Calculated properties

According to r2SCAN+rVV10, ScAlCO [R-3m, no. 166] has a ρ_calc of 3.60 g cm⁻³, an energy relative to competing phases of 14 meV atom⁻¹ and a cohesive energy of the solid of 6.57 eV/atom. According to DFT (r2SCAN), Ti3W [P2_1/m, no. 11] has a ρ_calc of 8.09 g cm⁻³, an energy relative to competing phases of 69 meV atom⁻¹, a cohesive energy of the solid of 5.46 eV/atom and a DOS at the Fermi level of 1.42 per eV per atom. Experimentally, CaLa2S4 (I-43d) has a density of 4.524 g/cm³. According to DFT (r2SCAN), CaLa2S4 [I-42d, no. 122] has a ρ_calc of 4.49 g cm⁻³, an energy relative to competing phases of 14 meV atom⁻¹ and a cohesive energy of the solid of 5.60 eV/atom. At the DFT (r2SCAN) level, SrAgP [P6_3/mmc, no. 194] shows a ρ_calc of 5.38 g cm⁻³, an energy relative to competing phases of -56 meV atom⁻¹ and a cohesive energy of the solid of 3.58 eV/atom. At the DFT (r2SCAN) level, Sr16V12O39 [P1] shows a ρ_calc of 5.28 g cm⁻³, an energy relative to competing phases of -2 meV atom⁻¹ and a cohesive energy of the solid of 5.95 eV/atom. As measured, SrBi2Ta2O9 (Cmc21) has a density of 8.801 g/cm³ (from XRD lattice parameters). At the r2SCAN+rVV10 level, Aurivillius-phase SrBi2Ta2O9 [Cmc2_1, no. 36] shows a ρ_calc of 8.82 g cm⁻³, an energy relative to competing phases of -24 meV atom⁻¹ and a cohesive energy of the solid of 6.15 eV/atom. At the DFT-LDA level, Ti10Ge3As3 [P-62m] shows a ρ_calc of 6.34 g cm⁻³, an energy relative to competing phases of 4 meV atom⁻¹ and a DOS at the Fermi level of 0.76 per eV per atom. According to DFT (r2SCAN), CaIn2 [P63/mmc] has a ρ_calc of 5.52 g cm⁻³, an energy relative to competing phases of -119 meV atom⁻¹, a cohesive energy of the solid of 2.89 eV/atom and a DOS at the Fermi level of 0.12 per eV per atom. According to DFT (r2SCAN), YCu6In6 [Immm, no. 71] has a ρ_calc of 8.50 g cm⁻³, an energy relative to competing phases of -3 meV atom⁻¹, a cohesive energy of the solid of 3.42 eV/atom and a DOS at the Fermi level of 0.22 per eV per atom. According to DFT (r2SCAN), ordered In0.5GaAl0.5O3 [P-1, no. 2] has a ρ_calc of 5.66 g cm⁻³, an energy relative to competing phases of 42 meV atom⁻¹ and a cohesive energy of the solid of 5.14 eV/atom. According to r2SCAN+U, Pb3Fe10SnO20 [C2/m] has a ρ_calc of 5.70 g cm⁻³ and an energy relative to competing phases of 46 meV atom⁻¹. According to r2SCAN+rVV10, Ge3Sb2O9 [P63/m] has a ρ_calc of 4.88 g cm⁻³, an energy relative to competing phases of 54 meV atom⁻¹ and a cohesive energy of the solid of 4.79 eV/atom. In experiments on TaN (hexagonal), the density is 14.36 g/cm³ (X-ray density). In experiments on TaN (hexagonal, P-62m), the cohesive energy is 7.8 eV per atom (atomization enthalpy at 298 K, thermochemical cycle). At the DFT (r2SCAN) level, TaN [Fm-3m, no. 225] (spin polarization neglected) shows a ρ_calc of 15.08 g cm⁻³, a cohesive energy of the solid of 7.37 eV/atom and a DOS at the Fermi level of 0.276 per eV per atom. According to HSEsol, NaAg4Zn7In4Te16 [I-4, no. 82] has a ρ_calc of 5.75 g cm⁻³ and an energy relative to competing phases of 48 meV atom⁻¹. At the DFT (r2SCAN) level, Mg16MnCo15Ge16 [I-42m] shows a ρ_calc of 5.62 g cm⁻³, an energy relative to competing phases of 16 meV atom⁻¹, a cohesive energy of the solid of 3.62 eV/atom and a DOS at the Fermi level of 0.43 per eV per atom. At the DFT (r2SCAN) level, Mg3Ir [P63/mmc] shows a ρ_calc of 5.98 g cm⁻³, an energy relative to competing phases of 16 meV atom⁻¹, a cohesive energy of the solid of 3.40 eV/atom and a DOS at the Fermi level of 0.35 per eV per atom. At the DFT (r2SCAN) level, LiZrPd6 [P4/mmm, no. 123] shows a ρ_calc of 10.00 g cm⁻³, an energy relative to competing phases of 7 meV atom⁻¹, a cohesive energy of the solid of 4.54 eV/atom and a DOS at the Fermi level of 0.75 per eV per atom. According to DFT (r2SCAN), Sc3Ge [P4_2/n, no. 86] has a ρ_calc of 3.93 g cm⁻³, an energy relative to competing phases of 41 meV atom⁻¹, a cohesive energy of the solid of 4.56 eV/atom and a DOS at the Fermi level of 0.93 per eV per atom. At the DFT (r2SCAN) level, FeIn12V3O28 [Imm2, no. 44] shows a ρ_calc of 6.47 g cm⁻³, an energy relative to competing phases of 57 meV atom⁻¹ and a cohesive energy of the solid of 4.81 eV/atom. According to r2SCAN+rVV10, AgCuAl2Te4 [I-4] has a ρ_calc of 5.34 g cm⁻³, an energy relative to competing phases of 7 meV atom⁻¹ and a cohesive energy of the solid of 3.49 eV/atom. At the DFT (r2SCAN) level, Eu2OsH5 [I4mm] shows a ρ_calc of 8.13 g cm⁻³, an energy relative to competing phases of 65 meV atom⁻¹, a cohesive energy of the solid of 3.59 eV/atom and a DOS at the Fermi level of 0.47 per eV per atom. According to DFT (r2SCAN), Nb2TcOs [Fm-3m] has a ρ_calc of 12.31 g cm⁻³, an energy relative to competing phases of 4 meV atom⁻¹, a cohesive energy of the solid of 7.15 eV/atom and a DOS at the Fermi level of 0.71 per eV per atom. According to DFT (r2SCAN), BaLaMgRuO6 [I-4] has a ρ_calc of 6.53 g cm⁻³, an energy relative to competing phases of 14 meV atom⁻¹ and a cohesive energy of the solid of 5.76 eV/atom. At the DFT (r2SCAN) level, Nb3N2 [C2/m, no. 12] shows a ρ_calc of 8.21 g cm⁻³, a cohesive energy of the solid of 6.79 eV/atom and a DOS at the Fermi level of 0.478 per eV per atom.